Calculated properties

SevenNet-l3i5 (machine-learned potential) gives a neutral Pt-on-Te antisite defect in trigonal BiPt$_{2}$Te$_{3}$ [#164] (36-atom host supercell, chemical potentials taken from the elemental phases) an energy of formation of 1.16 eV. MACE-MPA-0 (machine-learned potential) predicts that Ta2SnO6 [C2/m] has a bulk modulus B$_{0}$ of 106 GPa.